Calculated properties

Calculations on V_Pt in P2 Pt1 Si3 [P1] (site 1a: 0 0 0) with r²SCAN with HSE06 band edges yield a number of singly occupied orbitals in the 0 charge state of 0.00, a number of singly occupied orbitals in the -1 charge state of 1 and a number of singly occupied orbitals in the -2 charge state of 0.00.
Calculations on interstitial O in MgHgO2 [R-3m] with r²SCAN with HSE06 band edges yield a number of singly occupied orbitals in the +1 charge state of 1, a number of singly occupied orbitals in the 0 charge state of 0.00 and a number of singly occupied orbitals in the -2 charge state of 0.00.
Calculations on N_O in A-type Y2O3 [P-3m1] (site 1a: 0 0 0) with r²SCAN with HSE06 band edges yield a number of singly occupied orbitals in the +3 charge state of 0.00, a number of singly occupied orbitals in the +2 charge state of 1, a number of singly occupied orbitals in the +1 charge state of 0.00, a number of singly occupied orbitals in the 0 charge state of 1 and a number of singly occupied orbitals in the -1 charge state of 0.00.
Calculations on Be_Si in 3C-SiC [F-43m] with r²SCAN with HSE06 band edges (remark: further charges may be stable) yield a number of singly occupied orbitals in the -1 charge state of 1 and a number of singly occupied orbitals in the -2 charge state of 0.00.